DFT results

crystal, space group, case, functional, remark, result, experiment
monoclinic Sb2AsS2, "C2/m, no. 12", -, r2SCAN+rVV10, -, computed energy gap 0.35 eV, -
CuAu-type CuInTe2, -, -, r2SCAN+rVV10, -, mass per unit volume 6.03 g/cm3; energy relative to the most stable decomposition products -24 meV/atom; energy of cohesion 3.28 eV/atom, "CuInTe2 (I-42d): cohesive energy = 2.78 eV per atom (mass spectrometry); CuInTe2 (chalcopyrite, I-42d): density = 6.1 g/cm³"
Y3Co3Cu, Cmcm, -, r²SCAN, -, mass per unit volume 6.42 g/cm3; energy relative to the most stable decomposition products 44 meV/atom; energy of cohesion 4.46 eV/atom; total density of states (TDOS) at E_F 0.33 per eV per atom, -
orthorhombic potassium copper oxide (KCu3O4), "Cmmm, no. 65", -, r²SCAN, -, site magnetic moment (max.) 0.31 μ_B; saturation magnetization 0.00 T; magnitude of the spin polarisation P at the Fermi energy 0.00 %, -
orthorhombic Pr3SbO7, "Cmcm, no. 63", -, r²SCAN, -, E_form -3.06 eV/atom, -
CrB-type YGe, Cmcm, -, r²SCAN, -, mass per unit volume 5.90 g/cm3; energy of cohesion 4.98 eV/atom; total density of states (TDOS) at E_F 0.444 per eV per atom, -
rhombohedral praseodymium holmium oxide (Pr3HoO6), "R-3, no. 148", calcium replacing praseodymium (Ca_Pr), "r2SCAN, against HSE06's band edges", 4f levels left out, "deepest defect energy level (above the VBM or below the CBM, whichever is closer) 0.87 eV; acceptor charge transition level referenced to the VBM 0.87 eV", -
SmCoAsO, P4/nmm, -, r²SCAN, -, shear modulus of elasticity 56 GPa; Young's modulus E 142 GPa, -
monoclinic sodium barium copper oxide (NaBa16Cu31O32), "C2/m, no. 12", -, r²SCAN, -, atomic volume 16.5 Å^3/atom, -
tetragonal Pd-Cu-Au compound PdCu3Au4, "P4/mmm, no. 123", -, r²SCAN, -, E_form -0.08 eV/atom, -
Ba2InAlO5, P63/mmc, -, DD-r2SCANH with spin-orbit coupling, -, computed energy gap 4.53 eV, -
rhombohedral sodium bismuth selenide (NaBiSe2), "R-3m, no. 166", -, HSE06, -, computed direct gap E_g^dir 1.83 eV, -